Compound; Case; Theory; Remark; Overlayer-induced change in work function ΔW [eV]
pristine Au(111); ordered monolayer of the thiol C6HF5S (R-SH → RS* + ½ H2, R = pentafluorophenyl), 2.75 × 10¹⁴ molecules/cm², 1 per cell; BEEF-vdW on rev-vdW-DF2 geometries; "this kind of calculation missed its lab check; without the metal adatoms that real thiolates bind; such changes were mostly too negative; without the herringbone reconstruction"; 0.30